DFT results

tetragonal InGaAs2(100) [zincblende (110)] grown on rhombohedral RbLuS2(10-14) by r²SCAN+rVV10 with HSE06 band edges => valence offset (film less substrate) 1.42 eV, conduction offset (film less substrate) -1.25 eV
I-42d AgAlSe2(103) on I-42d CuAlTe2(103), fit 3 by r²SCAN+rVV10 with dielectric-dependent hybrid r²SCAN band edges (remark: not checked against measurements) => valence offset (film less substrate) -1.22 eV, conduction offset (film less substrate) -0.67 eV
trigonal ZrSe2(0001) grown on cubic GeTe(111) by r²SCAN+rVV10 with HSE06 band edges => valence offset (film less substrate) -0.59 eV, conduction offset (film less substrate) -0.02 eV
cubic CdS(110) grown on orthorhombic BaSiO3(001) by r²SCAN+rVV10 with HSE06 band edges => valence offset (film less substrate) 1.50 eV, conduction offset (film less substrate) -2.85 eV
orthorhombic Ag3PS4(010) grown on tetragonal CaMoO4(112) by r²SCAN+rVV10 with HSE06 band edges => valence offset (film less substrate) 2.56 eV, conduction offset (film less substrate) 0.04 eV
trigonal SnS2(0001) grown on hexagonal AlN(0001)A by r²SCAN+rVV10 with HSE06 band edges => valence offset (film less substrate) 1.54 eV, conduction offset (film less substrate) -1.82 eV
Pa-3 MgTe2(100) on P42/nmc ZrO2(001) by r²SCAN+rVV10 with HSE06 band edges => valence offset (film less substrate) 3.71 eV, conduction offset (film less substrate) -0.24 eV
orthorhombic perovskite NaMgF3(001) grown on cubic Ho2O3(110) by r²SCAN+rVV10 with HSE06 band edges (remark: 4f levels left out) => valence offset (film less substrate) -3.37 eV, conduction offset (film less substrate) 0.70 eV